Calculated properties

With r²SCAN with HSE06 band edges, we obtain for Sn on Bi's site in TbBi2O4Br (space group P4/mmm) (in the growth that favours it most) a formation energy E_f of the defect with charge +1 for a Fermi level at the top of the valence band of 0.04 eV.